Computed values

beta-AgI (space group P63mc); r2SCAN+rVV10; bulk modulus B 32 GPa; vs experimental value: bulk modulus 24 GPa (B4, 295 K)
MgPd2Ga (space group I4/mmm); r2SCAN meta-GGA; formation energy per atom -0.7 eV/atom
Be2GeP4Si(112) (space group I-42m, No. 121); r2SCAN+rVV10 (remark: may be polar); surface energy 1.5 J m⁻²
Cr4F2O5 (space group P-1, No. 2); r2SCAN+U+rVV10; bulk modulus B 142 GPa
AlFe6Si2Ti2V (space group Immm, No. 71); HSE06 hybrid DFT; calculated band gap 1.6 eV
Nd4Ti26N39 (space group C2/m); r2SCAN meta-GGA; modulus of rigidity (G) 91 GPa; Young's modulus (Y) 233 GPa
HfO5Te (space group P-1, No. 2); r2SCAN meta-GGA; formation energy per atom -2.2 eV/atom
F4Li2Zn(110) (space group Cmmm, No. 65); r2SCAN meta-GGA; valence band maximum below the vacuum level 6.7 eV
B36TmV17(0001) (space group P6/mmm, No. 191); DFT (PBEsol); work function 3.4 eV
Hf2N (space group Pnnm), (120) surface; r2SCAN meta-GGA; surface energy 2.4 J m⁻²
InMg2Pd2(201) (space group P4/mbm, No. 127); RPBE (remark: on (201), nearest to Pd); RPBE dissociative adsorption energy of CH4 (adjacent fragments) 1.25 eV
C4ReTa4 (space group I4/m, No. 87); r2SCAN meta-GGA; modulus of rigidity (G) 188 GPa; Young's modulus (Y) 467 GPa
TlAgZn7Be7S16 (space group Cm); r2SCANh; net magnetic moment μ 0.0 μ_B/atom
FeO (space group I-4m2); r2SCAN+U; net magnetic moment μ 0.0 μ_B/atom
Mg5O7Zn2 (space group Pmmn, No. 59), face: (1 0 7); a search for surface states (r2SCAN); calculated portion of the bandgap spanned by surface states 0.43 eV; calculated extension of filled surface states into the gap from the valence band edge 0.07 eV; calculated band gap narrowing due to unoccupied surface states 0.36 eV
Li2NdCuOSeS (space group Pmmn); HSE06 hybrid DFT (remark: 4f levels left out); calculated smallest direct gap 3.00 eV
BaK2O16P4V2 (space group C2/m, No. 12); r2SCAN+U (remark: the magnetic order is undecided); net magnetic moment μ 0.0 μ_B/atom
Fe2Ge2Si (space group P4/mmm, No. 123); r2SCAN meta-GGA; formation energy per atom 0.0 eV/atom
Ca5Mg4O24V6(101) (space group I4_122, No. 98); r2SCAN meta-GGA (remark: may be polar); surface energy 1.2 J m⁻²
Au5IrRb6Sb4 (space group P2/m, No. 10); r2SCAN+rVV10; atomic volume 32 Å³/atom
Cs2CaI4 (space group I4/mmm); r2SCAN+rVV10; calculated band gap 4.1 eV
B2 GaNi(211) (space group Pm-3m, No. 221), without spin polarization; r2SCAN meta-GGA; work function 4.7 eV
Na2HfGeO5 (space group P212121); r2SCAN+rVV10; ρ 5.38 g/cc; formation energy with respect to competing phases 8 meV/atom; cohesion energy 5.63 eV/atom
FeAl (space group P4/mmm); r2SCAN meta-GGA; saturation magnetic polarisation Js 0.00 T; spin polarization ratio at the Fermi energy (absolute value) 0.00 %
Cu2Ge3I12Zn2 (space group P-1, No. 2); r2SCAN+rVV10; modulus of rigidity (G) 9 GPa; Young's modulus (Y) 23 GPa
Ta18N29 (space group Amm2); r2SCAN meta-GGA; modulus of rigidity (G) 99 GPa; Young's modulus (Y) 261 GPa
As2CsGaRh4Zn (space group P4/mmm, No. 123); r2SCAN meta-GGA; formation energy per atom -0.6 eV/atom
bixbyite-type titanium(III) oxide; r2SCAN+U; ρ 4.32 g/cc; formation energy with respect to competing phases -44 meV/atom; vs experimental value: Ti2O3 (trigonal, R-3c): density 4.6 g/cm³
AlBr6LiNi (space group P-1, No. 2); HSE06 hybrid DFT; calculated band gap 3.1 eV
C3Nb2W(22-41) (space group P-62m, No. 189); r2SCAN meta-GGA; surface energy 2.6 J m⁻²
Al2MgSe4 (space group R-3m, No. 166); r2SCAN+rVV10; formation energy per atom -1.1 eV/atom
Ca7Mn8Si17O48 (space group P1); r2SCAN+U; largest site-resolved magnetic moment 4.22 μ_B; saturation magnetic polarisation Js 0.00 T; energy gain of the FM state over the most stable alternative spin configuration -11 meV per magnetic atom